one-shot HSE06 on r²SCAN+rVV10 orbitals and geometries run on isolated slab with 6 metal-atom layers built from bulk P42/nmc HfO2 in the (101) orientation, indexed on a 3.6 × 3.6 × 5.2 Å cell, bare, doped with 1 La for Hf and 1 F for O per 45 Å² cell, dopants in the second cation layer (remark: not checked against measurements; the doped film is only metastable) finished: solution energy (taking up hexagonal La2O3 and HF and giving off monoclinic HfO2 and H2O) = -1.237 eV per La
LDA on r²SCAN+rVV10 geometries run on freestanding ZrO2 membrane with (-111) faces and 6 cation layers, derived from the monoclinic P21/c polymorph, bare, doped with 1 La for Zr and 1 interstitial H per 44 Å² cell, dopants in the second cation layer (remark: not checked against measurements) finished: solution energy (taking up hexagonal La2O3 and H2O and giving off monoclinic ZrO2) = 0.359 eV per La, change on doping in the vacuum-level step (face near the dopants minus far face) = 0.57 eV